First-principles data

TASK gives Sn2Pb2CGe3 in Pmm2 a computed band gap of 0.00 eV.